PBEsol run on rhombohedral InGaPSb [R3m] finished: formation energy = -0.17 eV per atom
PBE+D3 run on trigonal MgZnSe2 [P3m1], P3m1 atomic arrangement with 12% mixed pairs (remark: doubtful: it includes the strain energy of another functional's geometry) finished: formation energy = -0.93 eV per atom
PBE+D3(BJ) run on monoclinic FeSbS4 [Cm] finished: formation energy = -0.25 eV per atom
PBEsol run on Ti4HfCN4 [R3m] (remark: doubtful: it includes the strain energy of another functional's geometry) finished: formation energy = -1.80 eV per atom
PBE+rVV10L run on trigonal HfNb2N3 [P-3m1] (remark: doubtful: it includes the strain energy of another functional's geometry) finished: formation energy = -1.36 eV per atom
LDA run on orthorhombic Pt3Hg3ZnSn [Pmm2] finished: formation energy = -0.07 eV per atom
PBE run on trigonal HfSiCSn [P3m1] (remark: doubtful: it includes the strain energy of another functional's geometry) finished: formation energy = 0.37 eV per atom
PBE+U run on monoclinic CuCrP2O7 [C2] finished: formation energy = -2.31 eV per atom
LDA run on cubic perovskite lead metastannate [Pm-3m] finished: formation energy = -1.64 eV per atom
r2SCAN run on gamma-LiV2O5 finished: formation energy = -2.63 eV per atom
MACE-MPA-0 (machine-learned potential) run on TlGaSeTe [P4mm] finished: formation energy = -0.10 eV per atom
PBE+D3(BJ) run on monoclinic LaVSe4 [P2/m] finished: formation energy = -0.95 eV per atom